{"formula": "ordered Hf0.5Zr0.5O2", "sg": "No. 7", "case": "aluminum–carbon defect pair (Al_Zr–C_O), polar orthorhombic phase, Hf and Zr in alternate (001) planes, charge 0, spin 1/2, on the O site with 1 Hf and 2 Zr at a mean 2.11 Å, about C1 symmetry, nucleus: O with 2 Hf at 2.03 to 2.14 Å and 1 Zr at 2.09 Å, 2.73 Å from the atom with the most spin", "xc": "HSE06", "¹⁷O A-tensor eigenvalue of smallest magnitude [MHz]": -6.26, "intermediate-magnitude principal value of the ¹⁷O hyperfine tensor [MHz]": -6.47, "¹⁷O HFC principal value Aii (greatest in magnitude) [MHz]": -18.6, "core correction A1c to the ¹⁷O Fermi-contact hyperfine coupling [MHz]": 3.15}